Simulation summary

| crystal | space group | functional | ΔEf [eV per atom] |
|---|---|---|---|
| SnOS | P3m1 | vdW-DF | -0.82 |